Computed values

formula & space group & case & functional & remark & result \\
\hline
NH2* on NH-precovered Ru(10-15), 8.9 NH nm⁻² & - & in-plane cell area 1.35 nm² & optB88-vdW//rev-vdW-DF2 & the same calculation in rev-vdW-DF2 missed its lab check on clean surfaces & formation energy relative to NH3(g) and H2(g) -0.64 eV; weakening of adsorption relative to the clean surface (positive if weaker) 0.65 eV \\
self-trapped holes (a peroxide at charge +2) in amorphous Ga-Zn oxide (Ga:Zn = 2:1) & - & mean over sites at the VBM, electron chemical potential at the CBM, referenced to the defect-free host film & r2SCAN & a learned potential made the glass; not checked against measurements, and a related check on crystals missed & defect formation energy, q = +2 4.27 eV \\
Al(CH3CH(CH2)CH3)(iPr-amd) adsorbed on Al/Cu-terminated η2-CuAl(001) (axes b < c < a) & - & iPr-amd: N,N'-diisopropylacetamidinate & r2SCAN+rVV10//rev-vdW-DF2 & the same calculation in rev-vdW-DF2 missed its lab check & energy of formation from Al(s), CH4(g), NH3(g) and H2(g) 7.45 eV \\
Ir(cod)Cp adsorbed on Ir(111) precovered with 5.6 NH per nm² & - & 1.61 nm² cell, cod: 1,5-cyclooctadiene & RPBE//rev-vdW-DF2 & the same calculation in rev-vdW-DF2 missed its lab check on clean surfaces; the layer has a lower arrangement that the search missed; the search may have missed a lower arrangement of the layer & formation energy (against Ir(cod)Cp(g)) 0.26 eV \\
SiI3 on Ni-terminated δ-Ni2Si(100) (b < a < c setting) with 13.4 Si nm⁻² preadsorbed & - & in-plane cell area 1.05 nm² & optB88-vdW//rev-vdW-DF2 & the same calculation in rev-vdW-DF2 missed its lab check on clean surfaces; the surface itself rearranges & ΔEf (vs. HI(g), SiH4(g), H2(g)) -3.66 eV \\
interstitial O in amorphous In-Ga-Zn oxide (In:Ga:Zn = 3:2:1) & - & at a site where it rests at charge 0 as a peroxide ion, with O bonded to Ga at 1.88 Å, In at 2.26 Å, and O bonded to In at 2.10 Å, In at 2.24 Å, Fermi level at the conduction band minimum, against ½O2 & HSE06 & a learned potential made the glass; not checked against measurements, and a related check on crystals missed; a single hole may be bound too weakly; one site in one model & defect formation energy, q = -1 0.58 eV \\
cyclic adsorbate cyclo[CH(O)CHCH2CH2CHCH] on a Rh(100) slab & - & - & optB88-vdW//rev-vdW-DF2 & the same calculation in rev-vdW-DF2 missed its lab check & ΔEf (vs. H2O(g), CH4(g), H2(g)) 4.71 eV \\
interstitial H in amorphous In-Sc oxide (In:Sc = 5:1) & - & mean over sites, Fermi level at the conduction band minimum, against ½H2 & HISS & a learned potential made the glass; not checked against measurements & defect formation energy, q = +1 -0.56 eV; defect formation energy for q = -1, with only the hydride counted at q = -1 0.81 eV \\
a-InGaZnO (In:Ga:Zn = 10:1:1) with one O atom replaced by Cl & - & on a threefold O site with In neighbors at 2.01, 2.12 and 2.14 Å in the pristine host, Fermi energy at the conduction band edge, with respect to ½Cl2 and ½O2 & HSE06 & a learned potential made the glass; not checked against measurements; one site in one model; includes a lasting rearrangement of the glass & defect formation energy, q = +1 0.89 eV \\
Mg replacing Hf near the interface of an amorphous HfO2 layer on amorphous InGaZn4O7 & - & d = 0.7 Å from interface 1 (a-HfO2 side), 5-coordinated by O, EF = EV of a-InGaZn4O7, reservoirs hcp Mg and hcp Hf & r2SCAN & one site in one model; not checked against measurements & formation energy (q = +1) 5.43 eV; formation energy (q = 0) 5.87 eV; formation energy (q = -1) 6.64 eV \\
an O vacancy near the interface of amorphous La2O3 on amorphous SiO2 & - & 4.0 Å into the amorphous La2O3 from interface 2, at a site bonded to 4 La, Fermi level at the VBM of amorphous La2O3, against O2 molecules & HISS & one site in one model; not converged with the cell's size; not checked against measurements & formation energy (q = +1) 2.42 eV; formation energy (q = -2) 16.67 eV \\
Ga vacancy near the interface between HfO2 and GaN(0001) & - & 0.9 Å into the GaN from interface 1, the Ga face, (0001), of GaN against HfO2, at a site bonded to 3 N + 1 O, Fermi level at the VBM of GaN, against α-Ga & HISS & one site in one model; the defect moves or rebonds away from this site; includes a wider rearrangement of the stack; a hybrid's energy for a metal is a doubtful reference; not checked against measurements & formation energy (q = +2) 2.31 eV \\
amorphous indium niobium oxide (In:Nb = 5:1 in atomic ratio) with interstitial hydrogen & - & mean of 3 sites, hydroxyl O bonded to 2 In + 1 Nb, EF = E_CBM, relative to ½H2 & HSE06 & a learned potential made the glass; not checked against measurements; single trapped electrons weren't searched, and may be lower in hybrids & defect formation energy, q = +1 -0.57 eV \\
O vacancy in the near-interface region of amorphous SiO2 on a single MoS2 layer & - & site with bonds to 2 Si in the amorphous SiO2 layer, 4.1 Å from interface 1, EF at the top of the monolayer MoS2 valence band, with respect to O2 molecules & r2SCAN+rVV10 & one site in one model; includes a wider rearrangement of the stack; not checked against measurements & formation energy (q = +2) 6.79 eV \\
SiH2I adsorbed on Si-terminated tetragonal WSi2(112) precovered with 18.5 W per nm² & - & 1.24 nm² cell & RPBE//rev-vdW-DF2 & the same calculation in rev-vdW-DF2 missed its lab check on clean surfaces; an adsorbed state may be short-lived; the layer is metastable & ΔEf (vs. SiH4(g), HI(g), H2(g)) -3.24 eV \\
rhodium silicide (RhSi) & Pnma & neutral silicon-site vacancy & optB86b-vdW on r2SCAN geometries & not checked against measurements & formation energy relative to bulk Si 3.06 eV \\